{"compound": "rhombohedral N13 Sc9 Ti3", "space_group": "#146", "method": "r²SCAN", "rigidity modulus [GPa]": 147, "Young's modulus E [GPa]": 351}
{"compound": "hexagonal Al1 C3 Hf2 W2", "space_group": "#194", "method": "r²SCAN", "rigidity modulus [GPa]": 154, "Young's modulus E [GPa]": 381}
{"compound": "trigonal Ni1 Y2", "space_group": "#156", "method": "PBEsol", "volumetric mass density [g/cm3]": 5.59, "ΔE vs. competing phases [meV/atom]": 58, "N(EF) [per eV per atom]": 1.61}
{"compound": "tetragonal Cd1 Pt4 S5", "space_group": "#119", "method": "r²SCAN+rVV10", "heat of formation [eV atom⁻¹]": -0.49}
{"compound": "Ca3Rh4Ge13", "space_group": "Pm-3n", "method": "r²SCAN", "rigidity modulus [GPa]": 49, "Young's modulus E [GPa]": 127}
{"compound": "Zn6In5GaAs6Te6", "space_group": "P1", "method": "HSE06", "computed energy band gap [eV]": 1.29}
{"compound": "Mn3Co8Si5", "space_group": "Pm-3m", "method": "r²SCAN", "heat of formation [eV atom⁻¹]": -0.48}
{"compound": "Li2TiN2", "space_group": "I41/acd", "method": "HSE06", "computed Eg^dir [eV]": 3.39}
{"compound": "orthorhombic La2 O1 Sn1", "space_group": "#63", "method": "r²SCAN", "heat of formation [eV atom⁻¹]": -2.07}
{"compound": "(001) orthorhombic Co1 Fe3 Sc2 surface", "space_group": "#63", "method": "r²SCAN", "E_surf [J m-2]": 2.18}
{"compound": "rhombohedral Gd25 Rh53", "space_group": "#146", "method": "r²SCAN", "heat of formation [eV atom⁻¹]": -0.70}
{"compound": "(101) tetragonal Ba2 Cu1 Ga1 S4 surface", "space_group": "#82", "method": "r²SCAN", "remark": "perhaps lowered by a distortion", "E_surf [J m-2]": 0.44}
{"compound": "cubic Ge2 O7 Tb2", "space_group": "#227", "method": "r²SCAN", "heat of formation [eV atom⁻¹]": -2.85}
{"compound": "orthorhombic F8 S1", "space_group": "#63", "method": "r²SCAN+rVV10", "heat of formation [eV atom⁻¹]": -1.53}
{"compound": "triclinic Ba12 Hg1 O18 Pt5", "space_group": "#2", "method": "HSE06", "volumetric mass density [g/cm3]": 8.06, "ΔE vs. competing phases [meV/atom]": 14}
{"compound": "orthorhombic O4 Rh1 Ta1", "space_group": "#30", "method": "HSE06", "computed Eg^dir [eV]": 2.88, "computed E_gap with SO coupling [eV]": 2.62}
{"compound": "Lu2Sc2O4(OH)2Se", "space_group": "R-3m", "method": "vdW-DF-cx", "net magnetic moment μ [μB per atom]": 0.00}
{"compound": "Ca7Cu17O24", "space_group": "Pmm2", "method": "r²SCAN+U", "heat of formation [eV atom⁻¹]": -1.51}
{"compound": "orthorhombic K2 Se5 Th2", "space_group": "#36", "method": "r²SCAN", "compression modulus [GPa]": 27}
{"compound": "trigonal Cu1 Ir2 K1 S4", "space_group": "#164", "method": "r²SCAN", "volumetric mass density [g/cm3]": 6.63, "ΔE vs. competing phases [meV/atom]": 34, "cohesive energy (E_coh) [eV atom⁻¹]": 4.47}
{"compound": "monoclinic Cd3 Cu8 Ga1 Gd1 Ge3 Se12 Te4", "space_group": "#8", "method": "r²SCAN+rVV10", "heat of formation [eV atom⁻¹]": -0.45}
{"compound": "BiTi2Ta(PO4)6", "space_group": "R3", "method": "r²SCANh", "net magnetic moment μ [μB per atom]": 0.00}
{"compound": "orthorhombic Cu1 K1 Sn1 Te2", "space_group": "#62", "method": "r²SCAN+rVV10", "net magnetic moment μ [μB per atom]": 0.00}
{"compound": "trigonal Ag1 Mn2 Si2 Te6", "space_group": "#163", "method": "r²SCAN", "volumetric mass density [g/cm3]": 5.70, "ΔE vs. competing phases [meV/atom]": 59, "cohesive energy (E_coh) [eV atom⁻¹]": 3.17, "N(EF) [per eV per atom]": 0.35}
{"compound": "monoclinic Ba1 Ge1 I2 Sr2", "space_group": "#12", "method": "HSE06", "computed Eg^dir [eV]": 1.00}
{"compound": "orthorhombic Ag2 O7 Ru2", "space_group": "#74", "method": "r²SCAN", "remark": "the magnetic order is undecided", "net magnetic moment μ [μB per atom]": 0.11}
{"compound": "tetragonal Al2 Cu1 Li1 S4", "space_group": "#82", "method": "r²SCAN", "V/N [Å³ per atom]": 18.9}
{"compound": "(010) orthorhombic Cl4 Ge1 Rb2 surface", "space_group": "#18", "method": "r²SCAN+rVV10", "E_surf [J m-2]": 0.18}
{"compound": "tetragonal Bi2 Na1 Nb3", "space_group": "#123", "method": "r²SCAN", "net magnetic moment μ [μB per atom]": 0.00}
{"compound": "hexagonal B16 Mg7 Tm1", "space_group": "#191", "method": "PBEsol", "volumetric mass density [g/cm3]": 3.64, "ΔE vs. competing phases [meV/atom]": 20, "N(EF) [per eV per atom]": 0.23}
{"compound": "trigonal Hf6 K1 N8", "space_group": "#164", "method": "r²SCAN+rVV10", "volumetric mass density [g/cm3]": 9.42, "ΔE vs. competing phases [meV/atom]": 70, "cohesive energy (E_coh) [eV atom⁻¹]": 7.07, "N(EF) [per eV per atom]": 0.16}
{"compound": "Sc5Zr2N9", "space_group": "P4/mmm", "method": "r²SCAN", "weighted surface energy of the Wulff shape [J m-2]": 0.91, "dominant facet family's share of the equilibrium crystal shape (ECS) area [%]": 51, "flatness of the crystal's equilibrium form": 2.27, "Wulff shape elongation": 1, "sphericity of the equilibrium crystal shape": 0.77, "formation energy of a 5 nm nanoparticle [eV atom⁻¹]": -1.719}